Calculated properties

[r²SCAN ΔSCF on HSE06 geometries] Al2O3/As-terminated In0.5Ga0.5As(001), As atom (bonded to 1 Ga at 2.48 Å, 1 In at 2.69 Å and 1 Al at 2.73 Å; 2.3 Å from the defect's centre; 0.8 Å into the In0.5Ga0.5As from the interface) at an As dangling bond (backed by one Al, one Ga and one In) with added OH (charge -1; spin moment 1 μB; 0.1 Å into the In0.5Ga0.5As from the interface) in a stack (remark: atoms' shifts narrowly missed their lab check; one small model of the interface; the alloy is an ordered stand-in; the mean of any spin-split line; the passivant doesn't stay bonded at the defect; the defect has rebonded away from its first site): core-level As 3d binding-energy shift (relative to the mean line inside the In0.5Ga0.5As without the defect) = -0.37 eV
[r2SCAN] Ti substituting for Ni at the coincidence interface of NiAl(110) with Ta-terminated WC-type TaN(0001), one solute atom per 1.51 nm², matched at 13:20 surface cells, rotated by 16.1°, TaN strained by 1.5% and -0.6% (remark: this method missed its lab check; an idealized interface, with no sites tried inside the TaN; the host has moments that may be an artifact; the conductor would break within itself first): Rice-Wang change in the work of separation per solute atom (negative if embrittling) (solute on the TaN fracture surface) = -0.15 eV, change in the work of separation per area (solute on the TaN fracture surface) = -0.02 J/m²
[a mean-field microkinetic model on RPBE//rev-vdW-DF2 (worse than guessing on published processes)] thermal ALD of Pt on Pt(111) from Pt(CH3)2(CO)2, then (CH3)2NNH2, doses: 10 Pa for 2 s then 100 Pa for 10 s, with 5 s purges (remark: this model missed its lab check; the model has no sink for the precursor's carbon, so any that stays limits growth; saturation is unsure, as dense layers rebuild the surface; self-limited growth, with solid C favoured): net Pt growth per cycle (400 °C) = 0.24 atoms/nm²
[HSE06 on r²SCAN geometries] Pmc21 MgZnO2 doped with 1.3×10^21 cm^-3 Zr on Mg sites (6.25% substitution), ordered alloy, periodic array of neutral dopants, at the undoped r2SCAN lattice, no spin-orbit coupling (remark: not checked against measurements): Fermi level above the conduction band edge = 1.629 eV
[PBEsol] Hf0.25Zr0.75O2:Al (Pca2₁, 12.5% cation-site substitution, 3.12% of O sites vacant for charge balance), stress-free, one quasi-random Zr21Hf7Al4O62 cell, single domain, axis 1 the long one and 3 along the polarization as counted from fluorite (remark: not checked against measurements; a more distorted form of the stress-free polar phase is lower): elastic constant C11 = 272 GPa, elastic constant C22 = 339 GPa, elastic constant C33 = 315 GPa, elastic constant C23 = 106 GPa, elastic constant C13 = 73 GPa, elastic constant C12 = 113 GPa
[r²SCAN+rVV10] polar orthorhombic (Pca21) HfO2 with Ba on 3.12% of the cation sites and Ta on 6.25% of the cation sites, stress-free, one quasi-random Hf29Ta2BaO64 cell, single domain, axis 1 the long one and 3 along the polarization as counted from fluorite (remark: not checked against measurements): piezoelectric constant d33 = -2.4 pm/V, piezoelectric constant d31 = -3.5 pm/V, piezoelectric constant d32 = -1.7 pm/V, piezoelectric constant d15 = -2.3 pm/V, piezoelectric constant d24 = 7.9 pm/V, piezoelectric constant d33,f of a clamped film (along c) = -4.02 pm/V
[r²SCAN+rVV10] vacuum-separated HfO2 (112) slab containing 8 cation planes and constructed from the tetragonal structure (space group P42/nmc), indexed on a 3.6 × 3.6 × 5.2 Å cell, with 3 HCl taken up on each face per 36 Å² cell (remark: not checked against measurements; it may have no barrier to the lower form; sensitive to the arrangement of H; only metastable): effective coordination number in cation layer 1 (counted from the face with the higher vacuum level) = 7.2, effective coordination number in cation layer 2 (counted from the face with the higher vacuum level) = 6.2, effective coordination number in cation layer 3 (counted from the face with the higher vacuum level) = 7.6, effective coordination number in cation layer 4 (counted from the face with the higher vacuum level) = 6.3, effective coordination number in cation layer 5 (counted from the face with the higher vacuum level) = 6.9, effective coordination number in cation layer 6 (counted from the face with the higher vacuum level) = 6.2
[rev-vdW-DF2//r²SCAN+rVV10] α-Al2O3(0001) hydroxylated to 15.3 bridging OH/nm², reaction O-H* + SiHMe3 → O-SiMe3* + H2 (first ligand exchange), 1.37 nm² cell (remark: not checked against measurements): adsorption energy before reaction (negative if bound) = -0.42 eV, reaction energy (from the separated reactants to the separated products) = 0.39 eV, reaction energy (from the separated reactants to the separated products, at the best site found) = -0.89 eV, reaction energy (from the separated reactants to the adsorbed products, before desorption) = 0.31 eV, desorption energy of the gaseous product = 0.08 eV
[r2SCAN] amorphous In-Zn oxide (In:Zn = 1:2), O atom (bonded to 1 In and 3 Zn; 3.31 Å from the defect) at an O vacancy (charge +2; the missing O was bonded to 2 In and 2 Zn; nearest metals Zn at 2.1 Å, Zn at 2.3 Å, In at 2.4 Å, In at 2.4 Å and Zn at 2.8 Å) (remark: such values missed their lab check; a learned potential made the glass; includes a lasting rearrangement of the glass): quadrupole coupling C_Q of ¹⁷O = 3.55 MHz, field-gradient asymmetry η = 0.47
[transition-state theory on PBE0-D3(BJ)] gas-phase reaction Zr(NiPr2)(OMe)3 → ZrH(OMe)3 + iPrN=CMe2 (remark: not checked against measurements; the saddle lies below the separated products): log10 of the high-pressure rate constant in s⁻¹ (300 °C) = -2.1, log10 of the high-pressure rate constant in s⁻¹ (400 °C) = 0.2
[RPBE on rescaled rev-vdW-DF2 geometries] subsurface O_i below the stepped Rh(211) surface, the most weakly bound atom of an adsorbed layer of 9.9 O atoms/nm² (7 per cell), with the others left on the surface, most stable site up to 2.15 Å deep (remark: the same calculation in rev-vdW-DF2 missed its lab check on pure metals; metastable, as a structure with another adatom moved lies lower): energy relative to O on the surface = 1.37 eV
[HSE06 on r²SCAN geometries] amorphous In-Ga-Zn oxide (In:Ga:Zn = 1:3:6), O atom (bonded to 1 In and 2 Zn; 3.72 Å from the defect) at an O vacancy with one H 2.4 Å away (charge -1; as H on metal; the missing O was bonded to 2 In, 1 Ga and 1 Zn; the metals nearest to the vacant site are In at 1.7 Å, Ga at 1.9 Å, Zn at 2.3 Å, In at 2.6 Å and Zn at 3.4 Å) (remark: such values missed their lab check; a learned potential made the glass; it may ionize in a larger cell; metals trap two of the electrons, and in HSE06 such forms are almost never as stable as charge +1): quadrupole coupling C_Q of ¹⁷O = 4.65 MHz